Calculated properties

Task: estimate the PBE+D3(BJ) result for LaSbN2Br2 (Pmm2).
Answer: volume per atom 23.8 Å³ per atom

Task: estimate the r²SCAN+D3(BJ)-ATM result for Sr2CaRu3O9 (P4/mmm).
Answer: volume per atom 12.0 Å³ per atom